## Ga2In5Mg in I4/mmm
DFT (r2SCAN) results
interband ε_2 at 0.5 eV: 191
interband ε_2 at 0.75 eV: 91
interband ε_2 at 1 eV: 50
interband ε_2 at 1.25 eV: 34
interband ε_2 at 1.5 eV: 22
interband ε_2 at 2 eV: 17

## Y8SiTe4S3 in R-3m
r2SCAN+rVV10 results
interband ε_2 at 3 eV: 5.8
interband ε_2 at 5 eV: 7.9

## BiRh2Mg in I4/mmm
DFT (r2SCAN) results
interband ε_2 at 0.5 eV: 23
interband ε_2 at 0.75 eV: 23
interband ε_2 at 1 eV: 28
interband ε_2 at 1.25 eV: 29
interband ε_2 at 1.5 eV: 22
interband ε_2 at 2 eV: 22

## BiSrBaO4 in I4mm
DFT (r2SCAN) results
interband ε_2 at 3 eV: 1.5
interband ε_2 at 5 eV: 3.6

## AgLaSb in P6_3/mmc
r2SCAN+rVV10 results
interband ε_2 at 3 eV: 14
interband ε_2 at 5 eV: 8.7

## TiTeS in P2_1/m
r2SCAN+rVV10 results
interband ε_2 at 0.5 eV: 17
interband ε_2 at 0.75 eV: 27
interband ε_2 at 1 eV: 20
interband ε_2 at 1.25 eV: 17
interband ε_2 at 1.5 eV: 19
interband ε_2 at 2 eV: 9.1

## Y2MgCu3Ga4 in P-4m2
DFT (r2SCAN) results
interband ε_2 at 3 eV: 11
interband ε_2 at 5 eV: 7.4

## Au3Pt3Mg2 in Pmmm
DFT (r2SCAN) results
interband ε_2 at 0.5 eV: 31
interband ε_2 at 0.75 eV: 28
interband ε_2 at 1 eV: 30
interband ε_2 at 1.25 eV: 36
interband ε_2 at 1.5 eV: 30
interband ε_2 at 2 eV: 25